Computed values

| Formula | Space group | System | Method | Surface energy γ [J m-2] |
|---|---|---|---|---|
| (ClF2)(PF6) | Pcca | (012) surface | r2SCAN+rVV10 | 0.2 |
| delafossite CuFeO₂ | R-3m | (01-12) facet | r2SCAN+U | 0.8 |
| tetragonal manganese cobalt germanide Mn₂Co₇Ge₃ | I4/mmm | (001) facet | r²SCAN | 2.1 |
| rhombohedral Bi2 Sb1 Te1 | R-3m | (10-14) facet | r2SCAN+rVV10 | 0.4 |
| orthorhombic As1 Cd2 In1 S2 | Pmn2₁ | (100) facet | r²SCAN | 0.5 |
| monoclinic Fe1 Gd1 O6 Pb1 Ti1 | Pc | (010) facet | r²SCAN | 0.8 |
| SrZn2Sb2 | P-3m1 | (01-11) surface | r²SCAN | 0.3 |
| hexagonal magnesium zinc nitride Mg₂ZnN₂ | P6₃/mmc | (21-30) facet | r²SCAN | 1.6 |